Calculated properties

MoSnS4 in Pmmn / DFT-LDA / E_form: -0.7 eV/atom
Pd4Zn5 in I4/mmm / r2SCAN meta-GGA / E_form: -0.4 eV/atom
MnNi5Ag6 in Immm / BLYP (remark: doubtful: it includes the strain energy of another functional's geometry) / E_form: 0.3 eV/atom
K2Cd in P6/mmm / r2SCAN meta-GGA / ρ_calc: 2.477 g/cm3 / avg. NN distance rNN: 3.664 angstrom / a: 6.276 angstrom / unit cell dimension c: 3.746 angstrom / mean bond length between the Cd site and its 14 nearest neighbours: 4.031 angstrom
Ba6Pt5O15 in R32, on the lattice of Ba6Ni5O15 / HSE06 hybrid DFT (remark: doubtful: a missing or small moment may come from starting with too little spin, or none) / computed Eg (direct): 1.169 eV
Ti5W4Ir in P4/mmm / DFT (PBEsol) (remark: without LO-TO splitting) / top zone-centre optical mode: 318 1/cm
Pd2AgSn6 in C2/m / SevenNet-l3i5 (machine-learned potential) (remark: without LO-TO splitting) / top zone-centre optical mode: 133 1/cm
Sn3Zn2Te5 in R-3m, at 6 GPa / r²SCAN+rVV10 / density of states within about 0.2 eV of the Fermi energy: 0.186 states/eV per atom